DFT results

compound, case, functional, remark, "core-level In 3d5/2 binding energy (from the vacuum level of the adsorbate-free surface, calibrated to one measured line) [eV]"
bare amorphous InGaZnO4, "surface In atom (bonded to 4 O; 4.2 Å below the adsorbate-free surface's top heavy atom) beside reacted F2 (split into F (on Ga and Zn) and F (on Zn)), coverage 0.86 per nm²", HSE06 ΔSCF on r2SCAN+rVV10 geometries, "its lab check passed, but had no case like this; one small patch, and a learned potential made the glass; its calibration, in a metal, may not carry over; other products may be lower", 450.80